## adsorbed CHNH$_{2}$ on Al/Sc-terminated Al$_{3}$Sc(111)
rev-vdW-DF2 results
nearest surface Al distance from adsorbate C: 2.10 Å
nearest surface Sc distance from adsorbate C: 2.29 Å
nearest surface Sc distance from adsorbate N: 2.23 Å
d_C–H of the adsorbed species: 1.10 Å
d_C–N of the adsorbed species: 1.47 Å
d_N–H of the adsorbed species: 1.02 Å